Simulation summary

With r2SCAN+rVV10, we obtain for Sb8Te3 (R-3m, rhombohedral) (remark: only rough, in a semimetal) an intermediate-to-maximum principal plasma frequency ratio of 1.
With r2SCAN+rVV10, we obtain for Hf2Sb3Te (Pnnm, orthorhombic) an intermediate-to-maximum principal plasma frequency ratio of 0.62, an α_sol (flat surface) of 48 %, a daylight transmittance at a film thickness of 10 nm of 23 %, a negative of the ratio of the real to the imaginary part of the permittivity at 633 nm of 0.00, a R(633 nm) of 49 % and a reflectivity difference ΔR between polarisations at λ = 633 nm of 1 points.
Calculations on SnIrLa3 (Pnma, orthorhombic) with r2SCAN yield an intermediate-to-maximum principal plasma frequency ratio of 0.98, an α_sol (flat surface) of 48 %, a daylight transmittance at a film thickness of 10 nm of 29 %, a negative of the ratio of the real to the imaginary part of the permittivity at 633 nm of 0.04, a R(633 nm) of 53 % and a reflectivity difference ΔR between polarisations at λ = 633 nm of 7 points.
With r2SCAN+rVV10, we obtain for Sc5GeTe4 (C2/m, monoclinic) an intermediate-to-maximum principal plasma frequency ratio of 0.87, an α_sol (flat surface) of 60 %, a daylight transmittance at a film thickness of 200 nm of 0.00 %, a negative of the ratio of the real to the imaginary part of the permittivity at 555 nm of 0.00, a R(555 nm) of 34 % and a reflectivity difference ΔR between polarisations at λ = 555 nm of 5 points.
With r2SCAN, we obtain for D019 Fe3Ge an intermediate-to-maximum principal plasma frequency ratio of 0.82, an α_sol (flat surface) of 40 %, a daylight transmittance at a film thickness of 10 nm of 21.3 %, a negative of the ratio of the real to the imaginary part of the permittivity at 555 nm of 0.00, a R(555 nm) of 54 % and a reflectivity difference ΔR between polarisations at λ = 555 nm of 1 points.
Calculations on Ti3WN4 (Pm-3m) with r2SCAN yield an intermediate-to-maximum principal plasma frequency ratio of 1, an α_sol (flat surface) of 16 %, a daylight transmittance at a film thickness of 10 nm of 52 %, a negative of the ratio of the real to the imaginary part of the permittivity at 633 nm of 4.12, a R(633 nm) of 90 % and a reflectivity difference ΔR between polarisations at λ = 633 nm of 0 points.
Calculations on SmMnSi (P4/nmm) with r2SCAN (remark: only rough, in a semimetal) yield an intermediate-to-maximum principal plasma frequency ratio of 0.87.
Calculations on Ti2AlSi3 (Amm2) with r2SCAN+rVV10 yield an intermediate-to-maximum principal plasma frequency ratio of 0.72, an α_sol (flat surface) of 47 %, a daylight transmittance at a film thickness of 10 nm of 21 %, a negative of the ratio of the real to the imaginary part of the permittivity at 633 nm of 0.00, a R(633 nm) of 51 % and a reflectivity difference ΔR between polarisations at λ = 633 nm of 8 points.
Calculations on keithconnite (Pd20Te7) with r2SCAN yield an intermediate-to-maximum principal plasma frequency ratio of 0.82, an α_sol (flat surface) of 43 %, a daylight transmittance at a film thickness of 10 nm of 28 %, a negative of the ratio of the real to the imaginary part of the permittivity at 633 nm of 0.16, a R(633 nm) of 55 % and a reflectivity difference ΔR between polarisations at λ = 633 nm of 8 points.
Calculations on Nb5W4 (I4/mmm) with r2SCAN yield an intermediate-to-maximum principal plasma frequency ratio of 0.81, an α_sol (flat surface) of 33 %, a daylight transmittance at a film thickness of 10 nm of 19 %, a negative of the ratio of the real to the imaginary part of the permittivity at 633 nm of 0.10, a R(633 nm) of 59 % and a reflectivity difference ΔR between polarisations at λ = 633 nm of 0 points.
Calculations on Mo3Sb7 (Im-3m, cubic) with r2SCAN yield an intermediate-to-maximum principal plasma frequency ratio of 1, an α_sol (flat surface) of 52 %, a daylight transmittance at a film thickness of 200 nm of 0.00 %, a negative of the ratio of the real to the imaginary part of the permittivity at 555 nm of 0.00, a R(555 nm) of 54 % and a reflectivity difference ΔR between polarisations at λ = 555 nm of 0 points.
Calculations on FeCoSi2 (P21) with r2SCAN (remark: only rough, in a semimetal) yield an intermediate-to-maximum principal plasma frequency ratio of 0.96.
With r2SCAN, we obtain for Bi10Se3 (R-3m, rhombohedral) (wavelength: 633, thickness: 10) (remark: only rough, in a semimetal) an intermediate-to-maximum principal plasma frequency ratio of 1.
Calculations on Bi3In5 (I4/mcm, tetragonal) with r2SCAN+rVV10 yield an intermediate-to-maximum principal plasma frequency ratio of 1, an α_sol (flat surface) of 18 %, a daylight transmittance at a film thickness of 10 nm of 13 %, a negative of the ratio of the real to the imaginary part of the permittivity at 1550 nm of 0.32, a R(1550 nm) of 82 % and a reflectivity difference ΔR between polarisations at λ = 1550 nm of 6 points.
Calculations on C15 Ni2Ca with r2SCAN yield an intermediate-to-maximum principal plasma frequency ratio of 1, an α_sol (flat surface) of 39 %, a daylight transmittance at a film thickness of 10 nm of 32 %, a negative of the ratio of the real to the imaginary part of the permittivity at 633 nm of 0.43, a R(633 nm) of 61 % and a reflectivity difference ΔR between polarisations at λ = 633 nm of 0 points.
Calculations on Ta2TmB6 (P6/mmm, hexagonal) with r2SCAN yield an intermediate-to-maximum principal plasma frequency ratio of 1, an α_sol (flat surface) of 39 %, a daylight transmittance at a film thickness of 200 nm of 0.00 %, a negative of the ratio of the real to the imaginary part of the permittivity at 555 nm of 0.00, a R(555 nm) of 48 % and a reflectivity difference ΔR between polarisations at λ = 555 nm of 4 points.
With r2SCAN, we obtain for Sc3Te4 (R3m, rhombohedral) an intermediate-to-maximum principal plasma frequency ratio of 1, an α_sol (flat surface) of 65 %, a daylight transmittance at a film thickness of 10 nm of 37 %, a negative of the ratio of the real to the imaginary part of the permittivity at 633 nm of 0.00, a R(633 nm) of 35 % and a reflectivity difference ΔR between polarisations at λ = 633 nm of 3 points.
Calculations on Al13Ba7 (P-3m1, trigonal) with r2SCAN yield an intermediate-to-maximum principal plasma frequency ratio of 1, an α_sol (flat surface) of 41 %, a daylight transmittance at a film thickness of 10 nm of 21 %, a negative of the ratio of the real to the imaginary part of the permittivity at 800 nm of 0.16, a R(800 nm) of 59 % and a reflectivity difference ΔR between polarisations at λ = 800 nm of 4 points.
With r2SCAN, we obtain for La2SbO (P4/nmm, tetragonal) an intermediate-to-maximum principal plasma frequency ratio of 1, an α_sol (flat surface) of 65 %, a daylight transmittance at a film thickness of 200 nm of 2 %, a negative of the ratio of the real to the imaginary part of the permittivity at 555 nm of 0.00, a R(555 nm) of 31 % and a reflectivity difference ΔR between polarisations at λ = 555 nm of 3 points.
With r2SCAN, we obtain for WNbB (Cmcm, orthorhombic) an intermediate-to-maximum principal plasma frequency ratio of 0.95, an α_sol (flat surface) of 43 %, a daylight transmittance at a film thickness of 200 nm of 0.00 %, a negative of the ratio of the real to the imaginary part of the permittivity at 555 nm of 0.00, a R(555 nm) of 54 % and a reflectivity difference ΔR between polarisations at λ = 555 nm of 1 points.
With r2SCAN, we obtain for Nb5Rh (C2/m) an intermediate-to-maximum principal plasma frequency ratio of 0.98, an α_sol (flat surface) of 29 %, a daylight transmittance at a film thickness of 10 nm of 16 %, a negative of the ratio of the real to the imaginary part of the permittivity at 633 nm of 0.49, a R(633 nm) of 69 % and a reflectivity difference ΔR between polarisations at λ = 633 nm of 1 points.
With r2SCAN+rVV10, we obtain for Sc2AsTe (R-3m) an intermediate-to-maximum principal plasma frequency ratio of 1, an α_sol (flat surface) of 61 %, a daylight transmittance at a film thickness of 10 nm of 46 %, a negative of the ratio of the real to the imaginary part of the permittivity at 1064 nm of 0.00, a R(1064 nm) of 30 % and a reflectivity difference ΔR between polarisations at λ = 1064 nm of 18 points.
Calculations on HfTi4Se10 (C2/m) with r2SCAN+D4 (remark: only rough, in a semimetal) yield an intermediate-to-maximum principal plasma frequency ratio of 1.
With r2SCAN, we obtain for Au2Pd15La2 (R-3m, rhombohedral) an intermediate-to-maximum principal plasma frequency ratio of 1, an α_sol (flat surface) of 38 %, a daylight transmittance at a film thickness of 10 nm of 24 %, a negative of the ratio of the real to the imaginary part of the permittivity at 633 nm of 0.14, a R(633 nm) of 56 % and a reflectivity difference ΔR between polarisations at λ = 633 nm of 10 points.